Simulation summary

ScTaN2O in No. 42; HSE06; calculated Eg^dir 2.804 eV